Simulation summary

At the RPBE on r2SCAN geometries level, the recoil ejection of HfF from the surface of fluorinated monoclinic HfO2(001) with 7.6 bridging F per nm², then modified by replacing O with 2 F at 0.9 per nm² (kick away from the surface along its normal, on HfF as a whole, 3 Hf-O and 3 Hf-F anchoring bonds, Hf 1.70 Å below the topmost atom, 1.06 nm² cell, 0 K) (remark: not checked against measurements) shows a frozen-atom removal energy (to take neutral HfF far away with every atom frozen) of 18.20 eV.
According to DFT (r2SCAN), the recoil ejection of SiCl from the surface of Cl-substituted H:Si(100)-(2×1) (1.7 Cl/nm² replacing H, originally one H per dimer atom) (SiCl with 3 Si-Si bonds to the surface given a translational kick straight out along the normal, its Si starting 1.95 Å under the highest atom, in a 1.18 nm² cell at 0 K) (remark: this method missed its lab check on differences between elements' cohesive energies) has a frozen-atom removal energy (to take neutral SiCl far away with every atom frozen) of 6.30 eV.
At the HSE06 on r2SCAN geometries level, the recoil ejection of OH from the surface of amorphous InGaZnO4 with surface OH, after rearrangement (outward momentum normal to the surface imparted to the entire OH moiety, attached via 2 O–Zn bonds with its O lying 0.61 Å beneath the topmost atom, 1.16 nm² simulation cell, 0 K) (remark: not checked against measurements; a learned potential made the glass) shows a frozen-atom removal energy (to take neutral OH far away with every atom frozen) of 4.84 eV.
According to RPBE on r2SCAN geometries, the recoil ejection of MoS from the surface of initially clean Mo(110) with 4.8 S atoms added per nm² (outward kick normal to the surface on all of MoS including shared ligands, 10 Mo-Mo, 1 Mo-S, 2 S-Mo bonds to the surface, Mo 1.74 Å below the highest atom, A = 0.84 nm², T = 0 K) (remark: the same calculation in r2SCAN missed its lab check on differences between elements' cohesive energies) has a frozen-atom removal energy (to take neutral MoS far away with every atom frozen) of 9.20 eV.